First-principles data

Task: estimate the DD-PBE0 on HSE06 geometries result for As on N's site next to B on Ga's site in wurtzite GaN [P63mc] (charge +1, spin 1/2, about Cs symmetry, nucleus: Ga with 4 N at 1.95 to 2.10 Å, 3.12 Å from the atom with the most spin).
Answer: ⁶⁹Ga quadrupole coupling constant 21.1 MHz and Voronoi atomic spin population ρ 0.000 electrons